## gas-phase dissociative electron attachment e⁻ + YEtCl2 → YCl2⁻ + C2H5
r2SCAN-D4//ωB97X-D3(BJ) results
remark: not checked against measurements
thermochemical reaction threshold ΔE(0 K): 1.44 eV

## the gas-phase dissociative electron attachment e⁻ + MeCH=NH → CH3CHN + H⁻, parent molecule: ethanimine
PBE0-D3(BJ)//ωB97X-D3(BJ) results
remark: not checked against measurements
thermochemical reaction threshold ΔE(0 K): 3.08 eV

## gas-phase dissociative electron attachment e⁻ + Mo(Me-amd) → Mo⁻ + Me-amd, Me-amd: N,N'-dimethylacetamidinato
ωB97M-V//ωB97X-D3(BJ) results
remark: not checked against measurements
thermochemical reaction threshold ΔE(0 K): 2.08 eV

## the gas-phase dissociative ionization e⁻ + GaEtCl → GaCl⁺ + C2H5 + 2 e⁻
CCSD(T)//ωB97X-D3(BJ) results
remark: not checked against measurements
thermochemical reaction threshold ΔE(0 K): 10.61 eV

## ion-pair dissociation of gaseous IrS into Ir⁺ and S⁻ by electron impact
ωB97M-V//ωB97X-D3(BJ) results
remark: not checked against measurements; includes a large, rough spin-orbit shift; a ground state's spin is unsure
thermochemical reaction threshold ΔE(0 K): 10.79 eV

## gas-phase dissociative ionization e⁻ + CuCl(NCMe) → CuCl⁺ + MeCN + 2 e⁻, NCMe: acetonitrile
B2GP-PLYP-D3(BJ)//ωB97X-D3(BJ) results
remark: not checked against measurements
thermochemical reaction threshold ΔE(0 K): 12.02 eV

## electron-impact ion-pair formation from gas-phase CH2I2 giving CHI2⁺ and H⁻
B2GP-PLYP-D3(BJ)//ωB97X-D3(BJ) results
remark: not checked against measurements
thermochemical reaction threshold ΔE(0 K): 11.19 eV

## gas-phase EI fragmentation pathway CH3CF2 + e⁻ → CH3CF + F⁺ + 2e⁻, parent molecule: 1,1-difluoroethyl radical
B2GP-PLYP-D3(BJ)//ωB97X-D3(BJ) results
remark: not checked against measurements
thermochemical reaction threshold ΔE(0 K): 22.07 eV

## the gas-phase dissociative ionization e⁻ + WF6(NMe3) → WF6⁺ + NMe3 + 2 e⁻
ωB97M-V//ωB97X-D3(BJ) results
remark: not checked against measurements
thermochemical reaction threshold ΔE(0 K): 14.28 eV

## gas-phase ion-pair formation e⁻ + ScEtCl2 → ScCl2⁻ + C2H5⁺ + e⁻
B2GP-PLYP-D3(BJ)//ωB97X-D3(BJ) results
remark: not checked against measurements
thermochemical reaction threshold ΔE(0 K): 9.47 eV

## gas-phase dissociative electron attachment e⁻ + BCl2(OMe) → BCl2⁻ + OCH3
r2SCAN-D4//ωB97X-D3(BJ) results
remark: not checked against measurements
thermochemical reaction threshold ΔE(0 K): 4.35 eV

## electron-impact dissociative attachment of OsOF3 gas forming OsF3 and O⁻
CCSD(T)//ωB97X-D3(BJ) results
remark: not checked against measurements; some of this molecule's thresholds have a large triples correction
thermochemical reaction threshold ΔE(0 K): 4.05 eV

## gas-phase ion-pair formation e⁻ + SbH2Me → SbH2⁻ + CH3⁺ + e⁻
B2GP-PLYP-D3(BJ)//ωB97X-D3(BJ) results
remark: not checked against measurements
thermochemical reaction threshold ΔE(0 K): 10.85 eV

## the gas-phase dissociative ionization e⁻ + AsH → As + H⁺ + 2 e⁻
CCSD(T)//ωB97X-D3(BJ) results
remark: not checked against measurements
thermochemical reaction threshold ΔE(0 K): 16.29 eV

## gas-phase ion-pair formation e⁻ + Co(NH2)(chd) → Co(NH2)⁻ + chd⁺ + e⁻, chd: 1,3-cyclohexadiene
PBE0-D3(BJ)//ωB97X-D3(BJ) results
remark: not checked against measurements; a ground state's spin is unsure
thermochemical reaction threshold ΔE(0 K): 8.79 eV

## gas-phase dissociative ionization e⁻ + MnCpF → MnCp + F⁺ + 2 e⁻
PBE0-D3(BJ)//ωB97X-D3(BJ) results
remark: not checked against measurements
thermochemical reaction threshold ΔE(0 K): 22.75 eV

## gas-phase ion-pair formation e⁻ + ZrCl3(StBu) → ZrCl2(StBu)⁺ + Cl⁻ + e⁻
r2SCAN-D4//ωB97X-D3(BJ) results
remark: not checked against measurements
thermochemical reaction threshold ΔE(0 K): 7.99 eV

## electron-impact ion-pair formation from gas-phase GeFCl2 giving GeFCl⁺ and Cl⁻
B2GP-PLYP-D3(BJ)//ωB97X-D3(BJ) results
remark: not checked against measurements
thermochemical reaction threshold ΔE(0 K): 8.95 eV

## gas-phase dissociative electron attachment e⁻ + Sc(OMe)2 → Sc(OMe)⁻ + OCH3
ωB97M-V//ωB97X-D3(BJ) results
remark: not checked against measurements
thermochemical reaction threshold ΔE(0 K): 4.05 eV

## the gas-phase dissociative ionization e⁻ + CuCp(SMe2) → Cu(SMe2)⁺ + Cp + 2 e⁻
r2SCAN-D4//ωB97X-D3(BJ) results
remark: not checked against measurements
thermochemical reaction threshold ΔE(0 K): 9.24 eV

## dissociative electron attachment to gas-phase CF3CHO yielding CF3CO⁻ + H, parent molecule: trifluoroacetaldehyde
B2GP-PLYP-D3(BJ)//ωB97X-D3(BJ) results
remark: not checked against measurements
thermochemical reaction threshold ΔE(0 K): 2.36 eV

## the gas-phase dissociative electron attachment e⁻ + SiF2(SH) → SiF2 + SH⁻
CCSD(T)//ωB97X-D3(BJ) results
remark: not checked against measurements
thermochemical reaction threshold ΔE(0 K): -0.53 eV

## the gas-phase ion-pair formation e⁻ + O2CH → HCO⁺ + O⁻ + e⁻, parent molecule: the neutral radical of the formato ligand
r2SCAN-D4//ωB97X-D3(BJ) results
remark: not checked against measurements
thermochemical reaction threshold ΔE(0 K): 11.54 eV

## gas-phase dissociative electron attachment e⁻ + InMe(NH2) → InMe⁻ + NH2
r2SCAN-D4//ωB97X-D3(BJ) results
remark: not checked against measurements
thermochemical reaction threshold ΔE(0 K): 1.37 eV

## gas-phase EI fragmentation pathway IrOF + e⁻ → IrO + F⁺ + 2e⁻
CCSD(T)//ωB97X-D3(BJ) results
remark: not checked against measurements; some of this molecule's thresholds have a large triples correction; a ground state's spin is unsure
thermochemical reaction threshold ΔE(0 K): 22.84 eV

## gas-phase dissociative electron attachment e⁻ + Zn(dmae)2 → Zn(dmae)⁻ (rearranged) + dmae, dmae: 2-dimethylaminoethoxo
B2GP-PLYP-D3(BJ)//ωB97X-D3(BJ) results
remark: not checked against measurements
thermochemical reaction threshold ΔE(0 K): 3.21 eV

## electron-impact ion-pair formation from gas-phase SbO2F giving SbO2⁺ and F⁻
r2SCAN-D4//ωB97X-D3(BJ) results
remark: not checked against measurements; a ground state's spin is unsure
thermochemical reaction threshold ΔE(0 K): 10.41 eV

## the gas-phase dissociative electron attachment e⁻ + TiPhCl3 → TiPhCl2⁻ + Cl
r2SCAN-D4//ωB97X-D3(BJ) results
remark: not checked against measurements
thermochemical reaction threshold ΔE(0 K): 2.79 eV

## gas-phase dissociative ionization e⁻ + Si(NMe2)2(NEtMe) → Si(NMe2)2⁺ + NEtMe + 2 e⁻
PBE0-D3(BJ)//ωB97X-D3(BJ) results
remark: not checked against measurements
thermochemical reaction threshold ΔE(0 K): 9.35 eV

## the gas-phase dissociative electron attachment e⁻ + TiH2F → TiHF⁻ + H
B2GP-PLYP-D3(BJ)//ωB97X-D3(BJ) results
remark: not checked against measurements; a ground state's spin is unsure
thermochemical reaction threshold ΔE(0 K): 2.05 eV

## the gas-phase dissociative electron attachment e⁻ + TeHBr → TeBr + H⁻
B2GP-PLYP-D3(BJ)//ωB97X-D3(BJ) results
remark: not checked against measurements
thermochemical reaction threshold ΔE(0 K): 1.94 eV

## electron-impact ion-pair formation from gas-phase PdF3 giving PdF2⁺ and F⁻
r2SCAN-D4//ωB97X-D3(BJ) results
remark: not checked against measurements; a ground state's spin is unsure
thermochemical reaction threshold ΔE(0 K): 10.15 eV